Calculated properties

compound & system & theory & Bader charge of the reacting Cu atom at the transition state [e] & Bader charge of the reacting C atom at the transition state [e] & Bader charge of the reacting H atom at the transition state [e] \\
\hline
clean (111) surface of copper & reaction Ir(MeCp)(chd) → C12H14Ir* + H* (by C-H scission; Ir(MeCp)(chd) = (1,3-cyclohexadiene)(methylcyclopentadienyl)iridium), supercell area of 0.88 nm² & r2SCAN+rVV10 & 0.18 & -0.29 & -0.08 \\